otherwise clean Si(001)-2×1, with its top two layers of Ge, reaction Cl* + H* → HCl(g) (recombinative desorption) at neighbouring atoms of two dimers in one row (Ge-Cl and Ge-H), 2.36 nm² cell / transition-state theory on rev-vdW-DF2//r2SCAN+rVV10 (remark: r2SCAN+rVV10 missed its lab check on barriers; a state with two lone dangling bonds may have a lower, spin-polarized form; the products lie above the transition state) / log10 of the rate constant of crossing the barrier in s⁻¹ (400 °C) 5.2 / log10 of the rate constant of crossing the barrier in s⁻¹ (600 °C) 7.0 / log10 of the rate constant of crossing the barrier in s⁻¹ (800 °C) 8.1 / log10 of the rate constant of crossing the barrier in s⁻¹ (1000 °C) 8.8
otherwise H-covered 2×1 Ge(001) under an in-plane strain of −3.0%, reaction Cl* + H* → HCl(g) (recombinative desorption) at the two atoms of one dimer (Ge-Cl and Ge-H), 2.41 nm² cell / transition-state theory on rev-vdW-DF2//r2SCAN+rVV10 (remark: r2SCAN+rVV10 missed its lab check on barriers; the products lie above the transition state) / log10 of the rate constant of crossing the barrier in s⁻¹ (300 °C) 0.6 / log10 of the rate constant of crossing the barrier in s⁻¹ (400 °C) 2.4 / log10 of the rate constant of crossing the barrier in s⁻¹ (500 °C) 3.8